[r2SCAN+rVV10] La4GeBiSe2 (P2/m): G = 36.3 GPa, modulus of elasticity in tension = 91.3 GPa, Poisson's ratio = 0.26, density ρ = 6.67 g/cc, K = 63.1 GPa, A^U = 1.3
[r2SCAN] intermetallic ScZrPdAu (F-43m, no. 216): interband contribution to ε_2 at 0.5 eV = 73, interband contribution to ε_2 at 0.75 eV = 29, interband contribution to ε_2 at 1 eV = 18, interband contribution to ε_2 at 1.25 eV = 12, interband contribution to ε_2 at 1.5 eV = 11, interband contribution to ε_2 at 2 eV = 6.7
[r2SCAN] ZrTa6Sn6 (P6/mmm): interband contribution to ε_2 at 0.5 eV = 41, interband contribution to ε_2 at 0.75 eV = 46, interband contribution to ε_2 at 1 eV = 37, interband contribution to ε_2 at 1.25 eV = 27, interband contribution to ε_2 at 1.5 eV = 28, interband contribution to ε_2 at 2 eV = 21
[r2SCAN] titanium oxide (Ti3O2) (R-3c, no. 167): G = 120 GPa, modulus of elasticity in tension = 304 GPa, Poisson's ratio = 0.27, density ρ = 5.25 g/cc, K = 216 GPa, A^U = 0.30
[r2SCAN shifted to the HSE06 gap] Ba2PuO2(AsO4)2 (C2/m, no. 12): static refractive index n(0) = 1.77, high-frequency dielectric constant = 3.15, refractive index at a wavelength of 589 nm = 1.80, Δn (long-wavelength limit) = 0.115, birefringence at a wavelength of 589 nm = 0.110, Abbe value = 35
[r2SCAN] Sr3MoO6 (C2/m): electron band mass = 1.20 m₀
[r2SCAN] intermetallic NbV2Ru3 (Pmma, no. 51): niobium 4d occupation number per atom = 4.1, mean energy of the filled niobium 4d states measured from the Fermi level = -3.66 eV, vanadium 3d occupation number per atom = 3.8, mean energy of the filled vanadium 3d states measured from the Fermi level = -2.26 eV, ruthenium 4d occupation number per atom = 7.3, mean energy of the filled ruthenium 4d states measured from the Fermi level = -3.15 eV
[r2SCAN] AgH3F4 (R-3c, no. 167): E_form = -1.6 eV atom⁻¹